Computed values

## ScInCr₂O₈ (P3̄m1, No. 164)
PBEsol results
bulk modulus: 36 GPa

## Hf2NiSi2 (C2/m), -2.4% biaxial strain in the (001) plane
HSE06 results
density of states within about 0.2 eV of the Fermi level: 0.372 states/eV per atom
energy relative to the unstrained cell: 18.64 meV/atom
mean in-plane stress, positive in tension: -8.520 GPa

## Ru3Ge (Fm-3m), on the lattice of Fe3Ge
PBEsol results
density of states within about 0.2 eV of the Fermi level: 1.343 states/eV per atom
mean Fermi velocity: 2.452 10⁵ m/s
largest spin moment on one atom: 0.000 μB

## FeSn₄ (P4/mcc, No. 124)
HSE03 results
elastic constant C33: 144.4 GPa
elastic constant C44: 35.88 GPa
Poisson's ratio (Hill average): 0.199
longitudinal speed of sound in a polycrystal: 4.129 km/s
transverse speed of sound in a polycrystal: 2.532 km/s
elastic Debye temperature: 295.4 K

## RaVSeO₆ (P312, No. 149), under 6 GPa
MS0 results
density of states within about 0.2 eV of the Fermi level: 0.220 states/eV per atom

## RbGaHf₂O₆ (P4/mmm, No. 123), biaxially strained by +3% in the (110) plane
HSE06@PBE results
calculated smallest direct gap: 3.444 eV

## ZrAgSn (I4/mmm, No. 139), constrained to the ZrAgGe lattice
r2SCAN results
density of states within about 0.2 eV of the Fermi level: 0.265 states/eV per atom

## CuO (Cmce, No. 64), uniaxially strained by +1% along [100]
LDA results
density of states within about 0.2 eV of the Fermi level: 0.755 states/eV per atom

## Ga₂Te₃ (Fddd, No. 70)
PBEsol results
volume: 26.3 Å³ per atom

## Y₂C₃N₆ (C2/m, No. 12), biaxially strained by -1.2% in the (001) plane
DD-r2SCANH results
calculated band gap: 4.21 eV

## FeAg2 (Pnma)
MACE-MPA-0 (machine-learned potential) results
bulk modulus: 95 GPa

## TiAlO₃ (Pnma, No. 62), biaxially strained by +1.5% in the (001) plane
WC results
density of states within about 0.4 eV of the Fermi level: 0.437 states/eV per atom
spin polarisation near the Fermi level: 96.68 %
largest spin moment on one atom: 0.817 μB